First-principles data

2H-aluminum nitride, K substitutional on Al, charge -1, spin 1/2, about Cs symmetry, nucleus: K with 5 N at 2.29 to 3.10 Å, part of the defect, 2.29 Å from the atom with the most spin; DD-PBE0 on HSE06 geometries; ³⁹K quadrupole coupling χ = eQV_zz/h 5.41 MHz; net spin within the atom's Voronoi cell 0.049 electrons
β-gallium(III) oxide [C2/m], K substitutional on Ga, charge +1, spin 3/2, on the Ga site with 4 O at a mean 1.84 Å, about C1 symmetry, nucleus: K with 6 O at 2.22 to 3.22 Å, part of the defect, 2.22 Å from the atom with the most spin; HSE06 hybrid DFT (remark: a lower, rearranged state exists; the sign means little, as η is near 1); ³⁹K quadrupole coupling χ = eQV_zz/h -4.46 MHz; asymmetry of the EFG tensor 0.96